Calculated properties

Li₆Al (R3̄m, No. 166), (0001) surface / RPBE (remark: on (0001), next to Li) / dissociation barrier of adsorbed CO₂ (RPBE): 0.79 eV / RPBE dissociative adsorption energy of CO₂ (adjacent fragments): -1.69 eV / RPBE transition-state energy for CO₂ dissociation: -1.47 eV
TmNi₂Ge₂ (I4/mmm, No. 139), (001) surface / RPBE (remark: on the Tm side of (001), next to Tm) / dissociation barrier of adsorbed CO₂ (RPBE): 0.62 eV / RPBE transition-state energy for CO₂ dissociation: -0.78 eV / RPBE dissociative adsorption energy of CO₂ (adjacent fragments): -1.24 eV
NdCo₂Ge₂ (I4/mmm, No. 139), (001) surface / RPBE (remark: on the Nd side of (001), C next to Ge and Nd, O to Nd) / dissociation barrier of adsorbed CO₂ (RPBE): 1.32 eV
BaMo₃Se₃ (P6₃/m, No. 176), (101̄0) surface / RPBE (remark: on (10−10), next to Ba) / dissociation barrier of adsorbed CO₂ (RPBE): 0.75 eV / RPBE dissociative adsorption energy of CO₂ (adjacent fragments): -0.60 eV
Ta₅Ge₃ (I4/mcm, No. 140), (213) surface / RPBE (remark: on (213), next to Ta) / dissociation barrier of adsorbed CO₂ (RPBE): 0.29 eV / RPBE dissociative adsorption energy of CO₂ (adjacent fragments): -3.36 eV
HfZnAl₂ (P4/mmm, No. 123), (111) surface / RPBE (remark: on (111), C next to Al and Hf, O to Hf) / dissociation barrier of adsorbed CO₂ (RPBE): 0.54 eV / RPBE transition-state energy for CO₂ dissociation: 0.06 eV
CrNb₄S₈ (P6₃/mmc, No. 194), (0001) surface / RPBE (remark: on (0001), next to Cr) / dissociation barrier of adsorbed CO₂ (RPBE): 0.82 eV / RPBE energy barrier for dissociative chemisorption of CO₂(g): 0.531 eV / RPBE dissociative adsorption energy of CO₂ (adjacent fragments): -0.10 eV / RPBE transition-state energy for CO₂ dissociation: 0.53 eV
Lu₂CoGa₃ (P3̄m1, No. 164), (011̄1) surface / RPBE (remark: on (01−11), C next to Co and Lu, O to Lu) / dissociation barrier of adsorbed CO₂ (RPBE): 0.60 eV
Ce2CoCuGe4 (Amm2), (113) surface / RPBE (remark: on the Co side of (113), C next to Co, O to Ce and Co) / dissociation barrier of adsorbed CO₂ (RPBE): 0.64 eV / RPBE energy barrier for dissociative chemisorption of CO₂(g): 0.096 eV / RPBE transition-state energy for CO₂ dissociation: 0.10 eV